Computed values

| formula | symmetry | case | method | remark | result |
|---|---|---|---|---|---|
| Ti5C4O2 | P-3m1 | - | DFT (r2SCAN) | - | ρ_calc 4.56 g/cc; energy above the convex hull of competing phases 96 meV atom⁻¹; E_coh 6.97 eV/atom; N(EF) 0.10 per eV per atom |
| Na6Zr14N21(0001) surface | P-3 | - | DFT (r2SCAN) | - | work function 1.88 eV |
| LaGa6(201) surface | C2/m | - | RPBE | on (201), O next to La, H to Ga | final-state energy EFS for H2O dissociation (adjacent fragments, RPBE) -0.64 eV |
| BaAl2Si3S10 | P4/mcc | - | hybrid DFT (HSE06) | - | calculated energy band gap 3.97 eV |
| Zr27O11 | P321 | - | DFT (r2SCAN) | - | elastic shear modulus 63 GPa; elastic modulus (E) 165 GPa |
| AcNiAl | P4/nmm | - | DFT (r2SCAN) | - | total magnetic moment per atom 0.00 μB per atom |
| Ba2Sc8Mg7Zr16C19 | P3m1 | - | DFT (r2SCAN) | - | ρ_calc 4.31 g/cc; energy above the convex hull of competing phases 35 meV atom⁻¹; E_coh 6.17 eV/atom; N(EF) 0.36 per eV per atom |
| La5Au2Bi3Sb2(01-14) surface | P-3m1 | - | the study of adsorption in HSE06 (starting from r²SCAN+D4's structures) | - | HSE06 ΔE_ads(H) -0.48 eV |
| TlFe(CO3)(SeO3) | R3 | - | r²SCAN+U+rVV10 | - | formation energy per atom -1.27 eV/atom |
| SnIrTe | P2_1/c | - | r²SCAN+rVV10 | - | ρ_calc 10.79 g/cc; energy above the convex hull of competing phases -8 meV atom⁻¹; E_coh 4.93 eV/atom |
| BiInF8(001) surface | C2 | - | r²SCAN+rVV10 | the crystal distorts in a learned potential | depth of the valence band maximum below the vacuum level in semilocal DFT 10.11 eV; electron affinity Eea calculated with a semilocal XC functional 7.82 eV |
| CdAs2O6 | P-31m | gap: G0W0, wavelength: 589, thickness: 500 | r²SCAN+rVV10 with independent particles and G0W0's gap, where absorption reaches 1 per μm | by direct transitions alone, 0.50 eV above the indirect gap | photon energy at which the absorption coefficient reaches 1 μm⁻¹ 5.42 eV |